DFT results

[SOGGA] KAg2CuO2 (space group I4/mmm, tetragonal): ΔEf = -0.3 eV atom⁻¹